1. Si3N4/Si(111), N dangling bond (backed by three Si) (charge -1; 5.1 Å into the amorphous Si3N4 from the interface; nearest its centre are N at 0.0 Å, Si at 1.7 Å and Si at 1.8 Å) in a stack: PBEsol on HSE06 geometries (remark: atoms' shifts narrowly missed their lab check; one small model of the interface) initial-state Si 2p binding-energy shift caused by the defect (one atom 3.4 Å from the defect's centre, the higher in value of 2 sorts there) -0.39 eV